First-principles data

B on Si's site with added H near the interface of nitrided SiO2 on 4H-SiC(11-20), Δz = 1.9 Å into 4H-SiC from interface 1 / HSE06 hybrid DFT (remark: one site in one model; not checked against measurements) / E_bind of H (isolated-atom reference, positive = stable against loss of the atom), same charge +1 with and without the atom: 3.62 eV / E_bind of H (isolated-atom reference, positive = stable against loss of the atom), same charge 0 with and without the atom: 4.12 eV / E_bind of H (isolated-atom reference, positive = stable against loss of the atom), same charge -1 with and without the atom: 1.10 eV / energy released on capture of an isolated hydrogen atom from vacuum (E_F − E_V = 0 in 4H-SiC): 3.92 eV / binding energy with respect to free atomic hydrogen for a mid-gap Fermi level in 4H-SiC (positive means favourable): 3.22 eV / hydrogen binding energy referenced to the isolated atom in the n-type limit (Fermi energy at the CBM of 4H-SiC, positive if favorable): 1.66 eV
carbon substituting for oxygen together with added hydrogen near the amorphous SiO2/amorphous InGaZnO4 interface, in the amorphous SiO2, 1.2 Å away from interface 1 / r2SCAN meta-GGA (remark: one site in one model; includes a wider rearrangement of the stack; an unsure charge correction; its depth differs with its charge; not checked against measurements) / E_bind of H (isolated-atom reference, positive = stable against loss of the atom), same charge +2 with and without the atom: 1.90 eV
Si on Ga's site with added H near the interface of Si3N4 on the polar faces of GaN, 0.8 Å into the GaN from interface 1, the Ga face, (0001), of GaN against Si3N4 / r2SCAN meta-GGA (remark: one site in one model; not checked against measurements) / E_bind of H (isolated-atom reference, positive = stable against loss of the atom), same charge +1 with and without the atom: 0.92 eV / E_bind of H (isolated-atom reference, positive = stable against loss of the atom), same charge 0 with and without the atom: 3.00 eV / binding energy relative to an isolated H atom with the Fermi level at the conduction band minimum of GaN (positive = bound): 2.38 eV